Formula; Case; Method; Remark; Reaction enthalpy at 298 K [kJ/mol]; Gibbs energy of reaction at 298 K and 1 bar [kJ/mol]; Gibbs energy of reaction at 500 K and 1 bar [kJ/mol]; Gibbs energy of reaction at 700 K and 1 bar [kJ/mol]
the gas-phase reaction Ga(nBu)Cl2 → GaHCl2 + C4H8; C4H8: 1-butene; ωB97M-V//PBE0-D3(BJ); not checked against measurements; 120.9; 71; 34; -3